Compound  Space group  Method  Result
rhombohedral AcMgGeI  R-3m, #166  r2SCAN+rVV10 shifted to the HSE06 gap  long-wavelength refractive index 3.03; electronic part of the relative permittivity (ε<sub>el</sub>) 9.16; refractive index n (λ = 589 nm) 4.01; static electronic birefringence 0.141; birefringence Δn at 589 nm 0.115; photon energy hν at the 1 per micron onset of direct absorption 1.51 eV
rhombohedral La<sub>3</sub>Mg<sub>2</sub>Sb<sub>3</sub>O<sub>14</sub>  R-3m, #166  r2SCAN shifted to the HSE06 gap  long-wavelength refractive index 1.92; electronic part of the relative permittivity (ε<sub>el</sub>) 3.69; refractive index n (λ = 589 nm) 1.95; static electronic birefringence 0.009; birefringence Δn at 589 nm 0.010; Abbe no. 42
C8H24Cl2N2Si4  P21/c  r2SCAN+rVV10 shifted to the HSE06 gap  long-wavelength refractive index 1.58; electronic part of the relative permittivity (ε<sub>el</sub>) 2.51; refractive index n (λ = 589 nm) 1.60; static electronic birefringence 0.028; birefringence Δn at 589 nm 0.031; Abbe no. 55
triclinic C<sub>14</sub>H<sub>18</sub>F<sub>6</sub>N<sub>2</sub>O<sub>2</sub>  P-1, #2  r2SCAN+rVV10 shifted to the HSE06 gap  long-wavelength refractive index 1.58; electronic part of the relative permittivity (ε<sub>el</sub>) 2.51; refractive index n (λ = 589 nm) 1.60; static electronic birefringence 0.140; birefringence Δn at 589 nm 0.155; Abbe no. 54